First-principles data

[r2SCAN meta-GGA] monoclinic ZnGa₅Al₆ (C2/m): density of states at the Fermi level = 0.36 per eV per atom
[r2SCAN meta-GGA] tetragonal Ti₂FeGa (P4/mmm): d ln M/d ln V = 2.24, bulk modulus B = 130 GPa
[r2SCAN meta-GGA] orthorhombic AgAu₂Zn (Imm2): reflectance at 450 nm = 54 %, reflectance at 550 nm = 77 %, reflectance at 633 nm = 88 %, reflectance at 650 nm = 89 %
[r2SCAN meta-GGA] Wadsley–Roth Nb₉O₂₁(PO₄) (I4̄): Vzz(P) = 1.80 ×10²¹ V/m², P quadrupolar asymmetry parameter ηQ = 0.00
[r2SCAN meta-GGA] CaNi2P2 (P4/nmm): Vzz(Ca) = 0.49 ×10²¹ V/m², Ca quadrupolar asymmetry parameter ηQ = 0.00, absolute value of the nuclear quadrupole coupling constant of calcium = 0.486 MHz, highest Ca NQR frequency = 0.104 MHz
[r2SCAN meta-GGA] monoclinic Sc₂Mn₄Si₃C₃ (C2/c): formation energy = -0.4 eV atom⁻¹
[r2SCAN meta-GGA] orthorhombic Sc₄MnAl₃ (Pmmm): d ln M/d ln V = 0.52, bulk modulus B = 76.6 GPa
[HSE06 hybrid DFT] LiGd2AsS2 (Immm): theoretical E_gap = 1.3 eV